| compound | space group | case | functional | remark | result |
|---|---|---|---|---|---|
| interstitial C at the coincidence interface of B20 CoSi(001) with bcc Ta(110) | - | most stable interstitial site, one solute atom per 1.15 nm², matched at 6:15 surface cells, rotated by 1°, Ta strained by 2.7% and -3.2% | r2SCAN | not checked against measurements; an idealized interface, with no sites tried inside the Ta; the host has moments that may be an artifact; the interface was relaxed in a higher electronic state | segregation energy relative to an interstitial site in bulk CoSi (negative = favourable) -5.17 eV |
| dehydrated amorphous SiO2 with strained, exposed Si sites and 1.4 free OH/nm² | - | surface Si atom (bonded to 4 O, and to N of the adsorbate; 1.5 Å below the adsorbate-free surface's top heavy atom) beside intact adsorbed BuNH2, coverage 0.69 per nm² | r2SCAN on r2SCAN+rVV10 geometries | one small patch, and a learned potential made the glass; the surface is metastable, as it has a lower form | Q_Bader of Si (ground state) 3.21 e; Q_Bader of Si (final state, incl. core-hole charge) 3.29 e |
| HfO2/SiO2 on Si(001) (model 2) | - | model's 8 O atoms bonded to two Hf and one Si in the amorphous HfO2 in a stack | PBEsol on HSE06 geometries | atoms' shifts narrowly missed their lab check; one small model of the interface; includes this model's interface dipole | average initial-state O 1s BE shift vs. the mean BE inside a-SiO2 on the channel's top face -0.03 eV; lowest O 1s binding energy shift in the initial-state approximation with respect to the average line position within the amorphous SiO2 on top of the channel -0.62 eV; initial-state shift of the oxygen 1s binding energy (highest value, relative to the mean inside the amorphous SiO2 on the channel's upper face) 0.28 eV |
| amorphous InGaZnO4 | - | In atom (bonded to 6 O; 3.55 Å from the defect) at an O vacancy (charge 0; the missing O was bonded to 3 In and 1 Ga; nearest metals In at 1.8 Å, In at 2.0 Å, In at 2.2 Å, Ga at 2.4 Å and Ga at 3.3 Å) | r2SCAN | such values missed their lab check, which had only other elements; a learned potential made the glass | ¹¹⁵In NQCC (C_Q) 219 MHz; η (EFG) 0.62 |
| diamond cubic Si | Fd-3m | Au on Si's site next to interstitial C, charge 0, spin 3/2, about Cs symmetry, nucleus: Si with 3 Si at 2.38 to 2.39 Å and 1 Au at 2.53 Å, 5.66 Å from the atom with the most spin | PBEsol on HSE06 geometries | a state with opposed spins is lower; the ground state is unsure; not a gapped ground state in this method | integrated spin magnetization in the atom's Voronoi volume 0.060 electrons |
| HN(CH3)2(a) → CH3NHCH2(a) + H(a) on the Mo(110) facet | - | - | RPBE//rev-vdW-DF2 | - | forward barrier Ea,fwd, referenced to the adsorbed reactant 0.78 eV; ETS − E(gas-phase reactant) 0.30 eV |
| zincblende gallium(III) phosphide | - | Ga-site Li (Li_Ga), in its lowest form at each charge | HSE06 | not checked against measurements | thermodynamic transition level ε(-1/-2) relative to the valence band maximum at a hydrostatic volumetric strain of -1.5% 0.419 eV; thermodynamic transition level ε(-1/-2) relative to the valence band maximum at a hydrostatic volumetric strain of +1.5% 0.442 eV; defect level (-1/-2) above Ev with -2% biaxial strain in the (001) plane, in the energetically preferred orientation 0.376 eV; defect level (-1/-2) above Ev with +2% biaxial strain in the (001) plane, in the energetically preferred orientation 0.330 eV; thermodynamic transition level (-1/-2) relative to the valence band maximum, uniaxial stress along [110] giving -1% strain, energetically preferred orientation 0.393 eV; thermodynamic transition level (-1/-2) relative to the valence band maximum, uniaxial stress along [110] giving +1% strain, energetically preferred orientation 0.419 eV |
| gaseous Co(O2CH)2 | - | name: bis(formato)cobalt | PBE0-D3(BJ)//ωB97X-D3(BJ) | not checked against measurements | vertical ionization energy 10.06 eV; first adiabatic ionization energy 9.36 eV; vertical electron affinity 0.56 eV; adiabatic electron affinity (anion optimises to a rearranged structure) 1.40 eV; VDE of the anion after isomerisation 2.56 eV |
| the reaction Rh(C2H4)2Cp(g) + 2 Al(CH3)3(g) → RhAl(s) + AlCp(g) + 3/2 CH2CHCCH(g) + 2 C2H4(g) + 6 H2(g) | - | - | optB88-vdW//rev-vdW-DF2 | this method missed its lab check, putting depositions too far uphill | reaction energy without zero-point or thermal corrections 5.26 eV; reaction free energy at 200 °C with each gas at 1 bar -0.09 eV; reaction free energy at 300 °C with each gas at 1 bar -0.97 eV; reaction free energy at 400 °C with each gas at 1 bar -1.85 eV |
| a-In–Ga–Zn–O with cation ratio In:Ga:Zn = 4:2:3 | - | O atom (bonded to 3 In and 1 Zn; 2.71 Å from the defect) at interstitial H (charge -1; as a hydroxyl; nearest metals Zn at 2.5 Å, In at 2.5 Å, In at 2.5 Å, In at 2.7 Å and Zn at 2.9 Å) | LAK on r2SCAN geometries | such values missed their lab check; a learned potential made the glass; it may ionize in a larger cell; metals trap two of the electrons, and in HSE06 such forms are almost never as stable as charge +1 | oxygen-17 quadrupolar coupling C_Q 2.12 MHz |
| gas-phase dissociative ionization e⁻ + SnMe(NMe2) → Sn(NMe2) + CH3⁺ + 2 e⁻ | - | - | CCSD(T)//ωB97X-D3(BJ) | not checked against measurements | thermochemical threshold Eth(0 K) 12.27 eV |
| t-phase Hf0.5Zr0.5O2 (P42/nmc) with 3.12% Ca (cation-site basis) and 1.56% compensating O vacancies (O-site basis) | - | clamped to the polar phase's (111) plane at +1% biaxial strain, in its own lowest orientation, one quasi-random Zr16Hf15CaO63 cell | PBEsol | not checked against measurements; the tetragonal cell is distorted, and is tetragonal only on average | mean optical dielectric constant 5.28 |
| fluorinated wurtzite ZnO(10-10), with 11.9 F per nm² | - | reaction Zn* + F* + Hhfac(g) → Zn(hfac)* + HF(g) at a top Zn atom (originally bonded to 4 F and 1 O), 1.34 nm² cell | ωB97M-V//r2SCAN+rVV10 | not checked against measurements; the surface is metastable, as it has a lower form | reaction energy of ligand uptake -0.36 eV |
| wurtzite gallium(III) nitride | - | Ga-site Pt (Pt_Ga), net spin 1 μB at charge +2 and 2 μB at charge +1 | HISS | this method missed its lab check | (2+/+) CTL above the VBM 0.56 eV; (2+/+) CTL below the CBM 3.50 eV |
| gaseous Rh(C2H4)(CO) | - | name: carbonyl(ethylene)rhodium | ωB97M-V//ωB97X-D3(BJ) | - | weight of Rh-centered 4d orbitals in the vertical-ionization hole orbital 98 %; root-mean-square radius of the orbital emptied on vertical ionisation 1.0 angstrom |
| aluminium oxide | R-3c | (0001)-oriented surface, corundum-type structure, 17.3 Å slab, relaxed in the 1×1 cell, cut between atomic planes 0.48 Å apart, with Al outermost on both sides | r2SCAN | on a k-mesh that may miss the band edges | computed band gap Eg of the slab (surface states included) 5.49 eV |